Calculated properties

Calculations on AlC₂Hf in No. 166 with PW91 yield a formation energy of -0.20 eV/atom.

Calculations on AlInMg₃O₆ in No. 160 with revPBE (remark: doubtful: it includes the strain energy of another functional's geometry) yield a formation energy of -2.10 eV/atom.

Calculations on CN₂Ti₃ in No. 15 with PET-OMAD-S (machine-learned potential) yield a formation energy of -1.67 eV/atom.

With LDA, we obtain for B₂N₅Sc₃ in No. 12 (remark: doubtful: it includes the strain energy of another functional's geometry) a formation energy of -1.28 eV/atom.

Calculations on Cd₃Hg₃SSe₅ in No. 156 with SevenNet-l3i5+D3(BJ) (machine-learned potential) yield a formation energy of -0.37 eV/atom.

Experiment gives GaO4P (trigonal, P3121) a formation enthalpy of -1413 kJ/mol. With BLYP, we obtain for low-cristobalite GaO₄P (remark: doubtful: it includes the strain energy of another functional's geometry) a formation energy of -2.14 eV/atom.

Calculations on CoZn₃ in No. 136 with SevenNet-l3i5 (machine-learned potential) yield a formation energy of -0.07 eV/atom.

With PBEsol, we obtain for AlF₄K in No. 119 a formation energy of -3.21 eV/atom.

With SevenNet-l3i5 (machine-learned potential), we obtain for Li2PdSe2 in Immm a formation energy of -0.81 eV/atom.

Calculations on mu-Fe₆Ta₇ with PBE (remark: doubtful: it includes the strain energy of another functional's geometry) yield a formation energy of -0.15 eV/atom.

Calculations on Ba₃Nb₂O₉Sr in No. 164 with SevenNet-0 (machine-learned potential) yield a formation energy of -2.88 eV/atom.

Calculations on Cs₄F₅K in No. 12 with PBE yield a formation energy of -2.63 eV/atom.

Calculations on Pb₃S₂Se₂Zn in No. 156 with PBEsol yield a formation energy of -0.39 eV/atom.

In experiments on O3W (P21/c), the formation enthalpy is -201.45 kcal/mol, or -2.1839 eV/atom (298 K, yellow form). With PBEsol, we obtain for O₃W in No. 74 a formation energy of -2.19 eV/atom.

Calculations on WMo3S6Te2 in Imm2 with r2SCAN+rVV10 (remark: doubtful: it includes the strain energy of another functional's geometry) yield a formation energy of -0.82 eV/atom.

With PET-OMat-S (machine-learned potential), we obtain for a freestanding sheet of HgSeSnTe (remark: doubtful: it includes the strain energy of another functional's geometry) a formation energy of -0.16 eV/atom.